DFT results

Task: estimate the LAK on r²SCAN geometries result for an O atom (bonded to 1 In, 1 Ga and 1 Zn at 1.84 to 2.05 Å) in low-density a-InGaZnO$_{4}$ model with ρ = 5.24 g·cm⁻³ (undefected host, quenched structure no. 6) (remark: such values missed their lab check; a learned potential made the glass).
Answer: quadrupole coupling C_Q of ¹⁷O 4.11 MHz